{"formula": "NiGe (nickel germanide)", "case": "slab model of the (100) surface, approximately 8 Å thick, with Al on the outermost Ge sites", "xc": "LDA", "electron work function [eV]": 4.42}
{"formula": "Fe2Co", "sg": "Fmmm", "case": "(001) surface, 18.1 Å film", "xc": "PBE", "electron work function [eV]": 4.75}
{"formula": "IrNiSi2 (iridium nickel silicide)", "sg": "Pmn21", "case": "(100) slab, 5.2 Å slab", "xc": "LDA", "electron work function [eV]": 5.07}
{"formula": "WMo3SeTe7", "sg": "Pm", "case": "2D sheet, 2-layer", "xc": "PBE+D3(BJ)", "electron work function [eV]": 4.38}